RhCo2NiAl4 (P4/mmm) was studied in LDA (VWN), where its net magnetic moment equals 0.05 μB/atom.
Within PBE, the (100) face of monoclinic FeNi₄ (C2/m, monoclinic) (7.2 Å thick layer) is found to have a net magnetic moment of 1.07 μB/atom.